We ran HSE06 hybrid DFT on rhombohedral BiFeO3 (R3c) (at 2.5 GPa) and found that its computed energy band gap is 3.34 eV.
When Nb6CN2 (P-3m1) (-3% biaxial strain in the (0001) plane) is calculated with WC, the computed energy band gap is 0.00 eV.
When Al8P2As3Sb3 (P3m1) (+2.4% uniaxial strain along [0001]) is calculated with HSE06@PBE, the computed energy band gap is 0.91 eV.
When PdCo (P3m1) (+1.5% uniaxial strain along [1-100]) is calculated with AM05, the computed energy band gap is 0.00 eV. In experiments on unstrained Pd0.5Co0.5 (alloy), the band gap is 0 eV (metallic, no gap).
When Ge2Si3 (Imm2) (-0.5% uniaxial strain along [001]) is calculated with r2SCAN meta-GGA, the computed energy band gap is 0.57 eV.
When PtMn2 (Immm) (on the lattice of PtNi2) is calculated with DFT-LDA, the computed energy band gap is 0.00 eV.
When Ga3Ru (P42/mnm) is calculated with DFT (PBEsol), the computed energy band gap is 0.31 eV.
We ran PBE0@PBE on tetragonal ZrSrO3 and found that its computed energy band gap is 6.24 eV.